- BaNb<sub>5</sub>O<sub>8</sub> (P4/m, No. 83): DFT-r2SCAN ρ 6.71 g/cm^3, decomposition energy ΔE<sub>d</sub> (compound minus competing phases) -3 meV atom⁻¹, energy of cohesion 6.79 eV/atom, total DOS at the Fermi energy 0.13 per eV per atom
- CuHfSe<sub>3</sub>Tl (Cmcm, No. 63): DFT-r2SCAN ρ 7.93 g/cm^3, decomposition energy ΔE<sub>d</sub> (compound minus competing phases) -12 meV atom⁻¹, energy of cohesion 4.34 eV/atom
- BiLa<sub>2</sub>Te (R-3m, No. 166): r²SCAN+rVV10 ρ 7.27 g/cm^3, decomposition energy ΔE<sub>d</sub> (compound minus competing phases) -1 meV atom⁻¹, energy of cohesion 4.97 eV/atom, total DOS at the Fermi energy 0.46 per eV per atom
- Cu<sub>3</sub>O<sub>5</sub>Si (C2/m, No. 12): r²SCAN+U ρ 4.76 g/cm^3, decomposition energy ΔE<sub>d</sub> (compound minus competing phases) 45 meV atom⁻¹
- anti-CdCl2-type yttrium hypocarbide: r²SCAN+D4 ρ 4.57 g/cm^3, decomposition energy ΔE<sub>d</sub> (compound minus competing phases) -63 meV atom⁻¹, total DOS at the Fermi energy 0.41 per eV per atom
- hexagonal dilithium peroxide: DFT-r2SCAN ρ 2.39 g/cm^3, decomposition energy ΔE<sub>d</sub> (compound minus competing phases) -38 meV atom⁻¹, energy of cohesion 3.72 eV/atom [experiment: density = 2.36 g/cm³ (given as specific gravity)]
- Ce<sub>4</sub>O<sub>10</sub>Zr (R-3m, No. 166): r²SCAN+rVV10 ρ 7.02 g/cm^3, decomposition energy ΔE<sub>d</sub> (compound minus competing phases) 27 meV atom⁻¹, energy of cohesion 7.21 eV/atom
- FN<sub>2</sub>Ti<sub>2</sub> (I4/mmm, No. 139): DFT-r2SCAN ρ 4.51 g/cm^3, decomposition energy ΔE<sub>d</sub> (compound minus competing phases) -27 meV atom⁻¹, energy of cohesion 6.28 eV/atom, total DOS at the Fermi energy 0.39 per eV per atom